DFT results

Calculations on ordered Sr$_{0.75}$Ca$_{0.25}$ [Pm$\bar{3}$m] with WC (remark: doubtful: it includes the strain energy of another functional's geometry) yield a mixing energy relative to Ca and Sr in the Fm$\bar{3}$m structure of 11.27 meV/atom.
With PET-OMat-S (machine-learned potential), we obtain for ordered Sr$_{0.5}$Ca$_{0.5}$ [P4/mmm] a mixing energy relative to Ca and Sr in the Fm$\bar{3}$m structure of 17.54 meV/atom.